{"formula": "PtZnPb2O6", "sg": "R3", "case": "R3 order with 47% unlike pairs", "xc": "DFT (PBEsol)", "average DOS within approximately ±0.4 eV of the Fermi level [states/eV per atom]": 0.216, "relative energy vs. the R3 ordering with 68% heteroatomic pairs [meV atom⁻¹]": 13.38}
{"formula": "In₂Ir", "sg": "Fddd, orthorhombic", "case": "-1.5% uniaxial strain along [100]", "xc": "r2SCAN meta-GGA", "average DOS within approximately ±0.4 eV of the Fermi level [states/eV per atom]": 0.490, "E_strain [meV atom⁻¹]": 1.940, "uniaxial tensile stress (negative in compression) [GPa]": -1.968}
{"formula": "PbSnFe₁₀", "sg": "C2/m, monoclinic", "xc": "WC", "average DOS within approximately ±0.4 eV of the Fermi level [states/eV per atom]": 0.843, "spin polarisation of the electronic states near the Fermi level [%]": -25.12, "maximum local spin moment [μB]": 2.612}
{"formula": "CoZrSi", "sg": "Pnma, orthorhombic", "case": "+2.4% biaxial strain in the (010) plane", "xc": "rev-vdW-DF2", "average DOS within approximately ±0.4 eV of the Fermi level [states/eV per atom]": 0.739}